Formula	System	Method	Remark	Result
MeNH2 adsorbed on α-cristobalite SiO2(101) with 2.4 OSiMe3 and 2.4 OH per nm²	coverage 0.61 per nm², intact	RPBE-D3//r2SCAN+rVV10	not checked against measurements; distant slab atoms move, so it may depend on the cell's size; one of several forms of this termination	adsorption energy (negative if bound) -0.78 eV
pyridine adsorbed on Si(100)-(2×1), with one H on each dimer atom	coverage 0.85 per nm², intact	ωB97M-V//r2SCAN+rVV10	not checked against measurements	adsorption energy (negative if bound) -0.36 eV
AlMe3 adsorbed on fluorinated monoclinic HfO2(001), with 7.6 bridging F per nm²	coverage 0.95 per nm², intact	rev-vdW-DF2//r2SCAN+rVV10	not checked against measurements; one of several forms of this termination; counts from the monomer, though the vapour can be largely dimers; the surface is metastable, as it has a lower form	adsorption energy (negative if bound) -1.41 eV
Al(CH$_3$)Cl$_2$ adsorbed on the Mo (321) facet	-	RPBE//rev-vdW-DF2	the same calculation in rev-vdW-DF2 missed its lab check; some starts fell apart, so it may be short-lived	adsorption energy (negative if bound) -1.82 eV; formation energy (against Al(s), CH4(g), HCl(g) and H2(g)) -3.24 eV
CH2F2 adsorbed on bare α-Al2O3(0001)	coverage 0.73 per nm², intact	rev-vdW-DF2//r2SCAN+rVV10	not checked against measurements	adsorption energy (negative if bound) -0.79 eV